1. TiNbMo2 in Imm2, (010) surface, 8.8 Å film: LDA surface energy 2.9 J/m2
2. trigonal NiCuAl(11-20) surface in P3m1, #156, film thickness 4.0 Å: PET-OMat-S (machine-learned potential) surface energy 1.6 J/m2
3. tetragonal HfO2(100) surface in P42/nmc, #137, film thickness 7.1 Å: SevenNet-l3i5 (machine-learned potential) surface energy 0.9 J/m2
4. orthorhombic ordered Hf0.5Ti0.5Ge(010) surface in Amm2, #38, film thickness 3.8 Å: PBEsol surface energy 1.9 J/m2
5. cubic Au(111) surface in Fm-3m, #225, film thickness 18.8 Å: CHGNet 0.3.0 (machine-learned potential) surface energy 0.4 J/m2; vs experiment: Au (fcc, Fm-3m): mean surface energy 1.4 J/m² (solid surface tension)
6. δ-Ni3Sb(100) surface, film thickness 8.6 Å: PBE surface energy 1.2 J/m2
7. tetragonal TaRuNiAl(110) surface in P4mm, #99, film thickness 10.7 Å: SevenNet-0 (machine-learned potential) surface energy 1.6 J/m2
8. B33 ZrNi(001) surface in Cmcm, #63, film thickness 10.0 Å: LDA (remark: doubtful: it includes the strain energy of another functional's geometry) surface energy 2.2 J/m2
9. TiTaSi2 in Immm, (100) surface, 3.5 Å film: PET-OMat-S (machine-learned potential) surface energy 1.9 J/m2
10. trigonal VMoN2(10-10) surface in P-3m1, #164, film thickness 4.9 Å: PET-OMat-S (machine-learned potential) surface energy 1.8 J/m2
11. trigonal C7Si(11-20) surface in P3m1, #156, film thickness 5.3 Å: PET-OMAD-S (machine-learned potential) surface energy 0.9 J/m2
12. tetragonal LaFeSi(100) surface in P4/nmm, #129, film thickness 12.1 Å: revPBE (remark: doubtful: it includes the strain energy of another functional's geometry) surface energy 1.3 J/m2
13. η-AuSn4(010) surface in Ccce, #68, film thickness 11.8 Å: PBEsol surface energy 0.5 J/m2
14. cubic PbTe(110) surface in Fm-3m, #225, film thickness 13.5 Å: PET-OMat-S (machine-learned potential) surface energy 0.2 J/m2
15. monoclinic CsGeBr2Cl(010) surface in Cm, #8, film thickness 4.0 Å: PBE surface energy 0.1 J/m2
16. rock-salt LaAs(110) surface in Fm-3m, #225, film thickness 10.9 Å: PBE surface energy 1.1 J/m2
17. cubic ZnO(110) surface in F-43m, #216, film thickness 8.1 Å: r²SCAN surface energy 1.2 J/m2
18. trigonal ordered HgS0.5Se0.5(11-20) surface in P3m1, #156, film thickness 4.3 Å: PW91 (remark: doubtful: it includes the strain energy of another functional's geometry) surface energy 0.1 J/m2
19. tetragonal LaCoSi(100) surface in P4/nmm, #129, film thickness 6.1 Å: vdW-DF-C09 (remark: doubtful: it includes the strain energy of another functional's geometry) surface energy 1.6 J/m2
20. monoclinic CoPd(001) surface in C2/m, #12, film thickness 13.1 Å: PBEsol surface energy 2.1 J/m2
21. orthorhombic Fe3CoPdNi(010) surface in Amm2, #38, film thickness 3.6 Å: PET-OMat-S (machine-learned potential) surface energy 2.1 J/m2
22. theta-Al2O3(001) surface, film thickness 5.5 Å: rigid-ion Morse (force field) surface energy 1.9 J/m2; vs experiment: Al2O3 (phase not stated): mean surface energy 0.905 J/m² (face)
23. rhombohedral RhCo(11-20) surface in R-3m, #166, film thickness 6.5 Å: PBEsol surface energy 2.6 J/m2
24. cubic ZrPtSi(110) surface in F-43m, #216, film thickness 4.3 Å: PET-OMAD-S (machine-learned potential) surface energy 2.0 J/m2